[r2SCAN] Au5In2Sb2 (space group P-3m1), (11-20) surface, 6.1 Å film: density of states within about 0.2 eV of the Fermi level = 0.347 states/eV per atom
[HSE06] LaYFe2CGe2 (space group Cm), (010) surface, 6.0 Å film: net moment = 0.66 μB/atom
[HSE12s] trigonal Al₈HfSc₃ (space group P3m1): density of states within about 0.4 eV of the Fermi level = 0.404 states/eV per atom
[PBEsol+DMFT] Cu2CdSiS4 (space group Pmn21), Cr substituting for Cd, 1 in 4: largest lasting moment of a d shell in the paramagnet = 4.541 μB, largest instantaneous moment of a d shell = 4.595 μB
[r2SCAN] rhombohedral Al₄Ga₂InN₇ (space group R3m), Va_N⁰ (site 2 of 7), cell size N_atoms = 42: mean outward shift of the defect site's first shell of neighbours = 0.026 Å, largest shift of a host atom = 0.057 Å
[PBEsol] cubic Co₂CrGe (space group Fm3̄m), (110) surface, 8.0 Å thick film: density of states within about 0.2 eV of the Fermi level = 1.116 states/eV per atom, spin polarisation near the Fermi level = 60.89 %, largest spin moment on one atom = 2.597 μB
[r2SCAN] triclinic ordered AgZnAl₀.₂₅Ga₀.₇₅Te₃ (space group P1) (remark: doubtful): hole mass (harmonic mean over directions) = 0.627 m_e
[MACE-MPA-0+D3(BJ) (machine-learned potential)] monoclinic Ga₃In₃P₂Sb₂As₂ (space group C2): energy of formation = -0.17 eV/atom
[WC] Hf3ZrW2Si6C12 (space group P31m): density of states within about 0.4 eV of the Fermi level = 0.264 states/eV per atom
[r2SCAN] monoclinic AlGaInP₃ (space group Cc): lattice constant a = 6.865 Å, lattice constant b = 11.90 Å, lattice constant c = 6.861 Å
[HSE06] Au5GaSn4 (space group P1), As substituting for Sn (site 2 of 4), 1 in 12: density of states within about 0.4 eV of the Fermi level = 0.342 states/eV per atom
[DD-PBE0] chalcopyrite MgSiP2 (space group I-42d), Ca substituting for Mg, 1 in 10: theoretical widest gap near the Fermi level = 2.006 eV, theoretical gap between filled and empty levels = 2.006 eV; vs experiment: undoped MgSiP2 (chalcopyrite, I-42d): band gap = 2.03 eV